Calculated properties

| formula | space group | functional | result |
|---|---|---|---|
| Cs3Tl2Br9 | P-3m1 | r2SCAN+rVV10 | ⟨V_Bader⟩(Cs) 38.6 Å^3; ⟨V_Bader⟩(Tl) 19.6 Å^3; ⟨V_Bader⟩(Br) 37.4 Å^3 |
| Y5GaTe4 | I4/m | r2SCAN+rVV10 | ⟨V_Bader⟩(Y) 17.3 Å^3; ⟨V_Bader⟩(Ga) 37.0 Å^3; ⟨V_Bader⟩(Te) 40.4 Å^3 |
| Sr2AlUO6 | Fm-3m | r2SCAN+U | ⟨V_Bader⟩(Sr) 16.6 Å^3; ⟨V_Bader⟩(Al) 3.2 Å^3; ⟨V_Bader⟩(U) 14.3 Å^3; ⟨V_Bader⟩(O) 13.5 Å^3 |
| Ba3PdAs | P2_1/c | r2SCAN+rVV10 | ⟨V_Bader⟩(Ba) 32.5 Å^3; ⟨V_Bader⟩(Pd) 39.6 Å^3; ⟨V_Bader⟩(As) 43.6 Å^3 |
| europium(III) tungstate (Eu2W3O12) | C2/c | r²SCAN | ⟨V_Bader⟩(Eu) 14.7 Å^3; ⟨V_Bader⟩(W) 10.0 Å^3; ⟨V_Bader⟩(O) 14.6 Å^3 |
| SrCaMnS3 | Pnma | r²SCAN | ⟨V_Bader⟩(Sr) 18.8 Å^3; ⟨V_Bader⟩(Ca) 14.0 Å^3; ⟨V_Bader⟩(Mn) 12.8 Å^3; ⟨V_Bader⟩(S) 30.6 Å^3 |
| KCu4AsS4 | P2_1 | r²SCAN | ⟨V_Bader⟩(K) 21.0 Å^3; ⟨V_Bader⟩(Cu) 13.9 Å^3; ⟨V_Bader⟩(As) 19.7 Å^3; ⟨V_Bader⟩(S) 24.4 Å^3 |
| Tl3PbMn2Cl9 | P-3m1 | r2SCAN+U+rVV10 | ⟨V_Bader⟩(Tl) 34.0 Å^3; ⟨V_Bader⟩(Pb) 23.3 Å^3; ⟨V_Bader⟩(Mn) 10.8 Å^3; ⟨V_Bader⟩(Cl) 30.1 Å^3 |